Simulation summary

- Cs$_2$AlH$_5$ (cesium aluminum hydride) (#123): HSE06 crystallographic density D$_x$ 3.122 g cm⁻³, average nearest-neighbor distance ⟨d$_{NN}$⟩ 2.080 angstrom, a 6.390 angstrom, lattice parameter c 3.879 angstrom, average distance between each H atom and its closest neighbour 1.772 angstrom
- Ti$_3$NbMo$_5$ intermetallic (#44): r2SCAN crystallographic density D$_x$ 8.192 g cm⁻³, average nearest-neighbor distance ⟨d$_{NN}$⟩ 2.697 angstrom, a 3.172 angstrom, lattice parameter b 9.603 angstrom, lattice parameter c 9.532 angstrom, average distance from Nb to its 14 nearest neighbors 2.969 angstrom
- In$_4$Bi$_3$SbS$_8$ (#166): r2SCAN crystallographic density D$_x$ 5.948 g cm⁻³, average nearest-neighbor distance ⟨d$_{NN}$⟩ 2.641 angstrom, a 7.490 angstrom, lattice parameter c 25.24 angstrom, average distance from Bi to its 2 nearest neighbors 2.758 angstrom, average distance from Sb to its 2 nearest neighbors 2.717 angstrom
- Cd$_8$Hg$_2$TeS$_3$Se$_6$ (#6): PBEsol crystallographic density D$_x$ 5.952 g cm⁻³, average nearest-neighbor distance ⟨d$_{NN}$⟩ 2.590 angstrom, lattice parameter c 17.68 angstrom, lattice angle β of the conventional cell 98.06 deg, average distance from S to its 4 nearest neighbors 2.558 angstrom, average distance from Te to its 4 nearest neighbors 2.773 angstrom
- ordered Ta$_{0.5}$Nb$_{0.5}$C (#123): PBEsol crystallographic density D$_x$ 11.28 g cm⁻³, average nearest-neighbor distance ⟨d$_{NN}$⟩ 2.221 angstrom, average distance from Nb to its 6 nearest neighbors 2.222 angstrom, average distance from Ta to its 6 nearest neighbors 2.222 angstrom
- AgAu$_3$In$_4$O$_8$ (silver gold indium oxide) (#166): HSE06 crystallographic density D$_x$ 9.040 g cm⁻³, average nearest-neighbor distance ⟨d$_{NN}$⟩ 2.083 angstrom, a 6.629 angstrom, lattice parameter c 18.62 angstrom, average distance from Ag to its 2 nearest neighbors 2.124 angstrom, average distance from Au to its 2 nearest neighbors 2.036 angstrom
- TiSe (titanium selenide) (#67): r²SCAN+D3(BJ) crystallographic density D$_x$ 5.827 g cm⁻³, average nearest-neighbor distance ⟨d$_{NN}$⟩ 2.587 angstrom, average distance from Se to its 5 nearest neighbors 2.602 angstrom
- BiSb$_3$As$_4$Se$_4$ (#8): r²SCAN+D3(BJ) crystallographic density D$_x$ 6.139 g cm⁻³, average nearest-neighbor distance ⟨d$_{NN}$⟩ 2.590 angstrom, a 20.74 angstrom, lattice parameter b 5.595 angstrom, lattice parameter c 5.761 angstrom, lattice angle β of the conventional cell 105.7 deg
- Pb$_3$Sn$_3$S$_4$TeSe (#8): PBEsol crystallographic density D$_x$ 6.916 g cm⁻³, average nearest-neighbor distance ⟨d$_{NN}$⟩ 2.921 angstrom, a 41.82 angstrom, lattice parameter b 4.207 angstrom, lattice parameter c 7.272 angstrom, lattice angle β of the conventional cell 99.87 deg
- Hf$_5$ZrGa$_2$O$_2$ (hafnium zirconium gallium oxide) (#38): r2SCAN crystallographic density D$_x$ 11.74 g cm⁻³, average nearest-neighbor distance ⟨d$_{NN}$⟩ 2.363 angstrom, a 8.636 angstrom, lattice parameter b 3.406 angstrom, lattice parameter c 11.11 angstrom, average distance from Zr to its 2 nearest neighbors 2.263 angstrom
- Mg$_6$S$_4$TeSe (#1): HSE06 crystallographic density D$_x$ 2.680 g cm⁻³, average nearest-neighbor distance ⟨d$_{NN}$⟩ 2.483 angstrom, a 7.135 angstrom, lattice parameter b 7.140 angstrom, lattice parameter c 7.147 angstrom, average distance from Se to its 4 nearest neighbors 2.551 angstrom
- Ir$_4$CuAl$_2$Ga intermetallic (#42): r2SCAN crystallographic density D$_x$ 14.86 g cm⁻³, average nearest-neighbor distance ⟨d$_{NN}$⟩ 2.570 angstrom, average distance from Ga to its 8 nearest neighbors 2.588 angstrom, average distance from Al to its 8 nearest neighbors 2.589 angstrom